Computed values

Crystal  Space group  System  Method  Remark  Result  experimental value
(10-12)-oriented B4As3S4 surface  P312, no. 149  -  r2SCAN+rVV10  may be polar  surface energy per unit area 0.79 J m⁻²  -
CaMg4O5  R-3m  -  DFT (r2SCAN)  -  magnetic moment 0.00 μ_B/atom  -
(10-10)-oriented Y2Mg2Si2Te surface  P63/mmc, no. 194  -  r2SCAN+rVV10  -  surface energy per unit area 0.96 J m⁻²  -
GaAl4P5 (gallium aluminum phosphide)  Cmc21, no. 36  -  hybrid DFT (HSE06)  -  calculated band gap Eg 2.53 eV  -
Li-Pd-Al compound LiPd2Al3  P-3m1, no. 164  slab: large  RPBE  −1.66 eV on another face  RPBE ΔE_ads(*O) -2.31 eV  -
HfO2 (hafnium oxide)  Pa-3, no. 205  -  DFT (r2SCAN)  -  formation energy from the elements -3.65 eV per atom  HfO2 (phase not stated): formation enthalpy = -1140 kJ/mol
Hf6Zr2N (hafnium zirconium nitride)  Fm-3m, no. 225  -  DFT (r2SCAN)  -  volume per atom 20.3 Å^3/atom  -
Sr4AlTi3O12 (strontium aluminum titanium oxide)  Im-3m, no. 229  -  DFT (r2SCAN)  -  formation energy from the elements -3.30 eV per atom  -
Ba3MgGeAs4  C2, no. 5  -  HSEsol  -  magnetic moment 0.00 μ_B/atom  -
Mg-Ag compound Mg5Ag9  Cm, no. 8  spin-restricted  DFT (r2SCAN)  -  formation energy from the elements -0.14 eV per atom  -
Tl2Ge5S6  P21, no. 4  -  DFT (r2SCAN)  -  optical dielectric constant calculated with r2SCAN 19.41  -
Na-Li compound Na14Li  P42/mnm, no. 136  -  DFT (r2SCAN)  -  formation energy from the elements 0.02 eV per atom  -
Ti-Zn-Ga compound TiZnGa2  P4/mmm, no. 123  -  DFT (r2SCAN)  -  crystallographic density Dx 7.07 g/cm³; E_compound − E_competing phases -8 meV atom⁻¹; cohesive energy Ec 3.37 eV per atom; density of states at the Fermi energy 0.26 per eV per atom  -
VO2F  P212121, no. 19  -  r2SCAN+rVV10  -  compression modulus 44 GPa  -
K8FeW3O16 (potassium iron tungsten oxide)  P2/m, no. 10  element: O  r2SCAN+U  -  energy to create one oxygen vacancy on a crystal facet 1.14 eV  -
BeGaAsTe  Pmn21  -  r2SCAN+rVV10  -  compression modulus 67 GPa  -